First-principles data

With optB88-vdW, we obtain for a Ga-on-Ge substitution (next to 4 Ni, 4 Pd and 1 Ti) in tetragonal TiPdNi2Ge2 (P4mm, no. 99) (1 in 8) a density of states within about 0.4 eV of the Fermi level of 0.917 states/eV per atom, a net spin moment of the cell of 0.027 μB and a largest spin moment on one atom of 0.003 μB. With HSE12s, we obtain for monoclinic Ti3V2N4(110) (C2/m, no. 12) (11.1 Å film) (remark: doubtful: it includes the strain energy of another functional's geometry) a surface energy of 3.1 J/m2.